Simulation summary

Calculations on Sc₂Cr₄Ge₅ (space group Ibam, #72) with r2SCAN yield a largest atomic moment of 2.86 μB, a magnetisation of 0.00 T, a size of the spin polarisation at Fermi level of 0.0 % and a lead of parallel spins over the best other order of -92 meV per magnetic atom.